Calculated properties

formula  system  theory  result
gaseous VH4  name: vanadium tetrahydride  ωB97M-V//ωB97X-D3(BJ)  proportion of V 3d character in the extra electron's orbital in the optimised anion structure 99 %; RMS radius of the excess-electron orbital in the relaxed anion 0.9 Å
gaseous VH2  name: vanadium dihydride  ωB97M-V//ωB97X-D3(BJ)  proportion of V 3d character in the extra electron's orbital in the optimised anion structure 56 %; proportion of V 4s character in the extra electron's orbital in the optimised anion structure 41 %; RMS radius of the excess-electron orbital in the relaxed anion 1.9 Å
gaseous VO2  name: vanadium dioxide  ωB97M-V//ωB97X-D3(BJ)  proportion of V 3d character in the extra electron's orbital in the optimised anion structure 79 %; proportion of O 2p character in the extra electron's orbital in the optimised anion structure 13 %; portion of the geometry-optimised anion's extra-electron orbital falling outside the shells occupied in the free atoms 8 %; RMS radius of the excess-electron orbital in the relaxed anion 1.2 Å